Calculated properties

compound & system & theory & remark & result \\
\hline
amorphous InGaZnO4 (cooled at 3 K/ps) & H atom (of a hydroxyl; nearest O at 0.972 and 1.93 Å; its O has Ga at 1.94 Å (which has 6 O), Ga at 2.07 Å (5 O), Zn at 2.50 Å (5 O)) at interstitial H (charge -1; as a hydroxyl; nearest metals Ga at 2.4 Å, Ga at 2.5 Å, Zn at 2.5 Å, Ga at 2.6 Å and In at 2.7 Å) & HSE06 on r2SCAN geometries & such values missed their lab check, which had only other elements; a learned potential made the glass; metals trap two of the electrons, and in HSE06 such forms are almost never as stable as charge +1; includes a lasting rearrangement of the glass & quadrupole coupling C_Q of ²H 0.269 MHz; field-gradient asymmetry η 0.03 \\
amorphous SiO$_{2}$ with 4.1 OH/nm² & reaction O-H* + Ru(cymene)(chd) → O-Ru(cymene)(chd·H)* (Ru(cymene)(chd) = (1,3-cyclohexadiene)(p-cymene)ruthenium) at a full inhibitor layer of acetic acid (bound by AcOH + OH* → C2H3O2* + H2O; 3.4 per nm²), less one molecule per cell,, in-plane cell area 1.45 nm² & HSE06-D3(BJ)//r2SCAN+rVV10 & not checked against measurements; one patch of a glass that a learned potential made; the slab has a lower form & reaction energy (from the separated reactants to the adsorbed products) -0.20 eV \\